With GGA-PBEsol, we obtain for tetragonal Pb2HfO4 (P42/mbc) an elastic constant C44 of 13.59 GPa.
With PET-OMAD-S (machine-learned potential), we obtain for β-cristobalite SiO2 (I-42d) an elastic constant C44 of 23.91 GPa, a highest zone-centre vibration of the computed cell of 1092 cm⁻¹, a Poisson's ratio (Hill average) of 0.042, a longitudinal speed of sound in a polycrystal of 5.330 km/s, a transverse speed of sound in a polycrystal of 3.687 km/s and an elastic Debye temperature of 481.2 K. As measured, SiO2 (amorphous) has a transverse speed of sound of 3764 m/s (293 K). As measured, SiO2 (amorphous, fused quartz) has a longitudinal speed of sound of 5.96 km/s. As measured, SiO2 (amorphous, vitreous) has a Poisson's ratio of 0.17 (298 K). As measured, SiO2 (α, P3121) has a Debye temperature of 572 K (calorimetric, from low-temperature specific heat).
With MACE-MPA-0 (machine-learned potential), we obtain for SrMg2Sn2 (I4/mmm) an elastic constant C44 of 12.21 GPa, a Poisson's ratio (Hill average) of 0.285, a longitudinal speed of sound in a polycrystal of 3.622 km/s, a transverse speed of sound in a polycrystal of 1.987 km/s and an elastic Debye temperature of 216.8 K.
With LDA, we obtain for MnGa2O4 (I-4) an elastic constant C44 of 44.17 GPa, a highest zone-centre vibration of the computed cell of 708.0 cm⁻¹, a largest spin moment on one atom of 4.675 μB, a Poisson's ratio (Hill average) of 0.372, a longitudinal speed of sound in a polycrystal of 5.210 km/s and a transverse speed of sound in a polycrystal of 2.354 km/s. In the lab, MnGa2O4 (spinel, Fd-3m) shows an ordered moment of 3.6 μB (for Mn, Mn2+ on tetrahedral A sites, neutron diffraction).
Calculations on rhombohedral K4CdP2 (R-3m) with PET-OMAD-S (machine-learned potential) yield an elastic constant C44 of 4.89 GPa, a highest zone-centre vibration of the computed cell of 345.4 cm⁻¹, a Poisson's ratio (Hill average) of 0.294, a longitudinal speed of sound in a polycrystal of 3.460 km/s, a transverse speed of sound in a polycrystal of 1.868 km/s and an elastic Debye temperature of 189.8 K.
Calculations on La2Cu2GeSn (P-6m2) with GGA-PBEsol yield an elastic constant C44 of 48.87 GPa, a Poisson's ratio (Hill average) of 0.263, a longitudinal speed of sound in a polycrystal of 4.357 km/s, a transverse speed of sound in a polycrystal of 2.473 km/s and an elastic Debye temperature of 289.1 K.
Calculations on trigonal MgCd2Hg3Te6 (P3m1) with PET-MAD-S 1.6+D3(BJ) (machine-learned potential) yield an elastic constant C44 of 9.10 GPa, a Poisson's ratio (Hill average) of 0.382, a longitudinal speed of sound in a polycrystal of 2.885 km/s, a transverse speed of sound in a polycrystal of 1.263 km/s and an elastic Debye temperature of 130.5 K.
With GGA-PBEsol, we obtain for cubic Rb2PoCl6 (Fm-3m) an elastic constant C44 of 7.46 GPa, a Poisson's ratio (Hill average) of 0.280, a longitudinal speed of sound in a polycrystal of 2.425 km/s, a transverse speed of sound in a polycrystal of 1.341 km/s and an elastic Debye temperature of 142.5 K.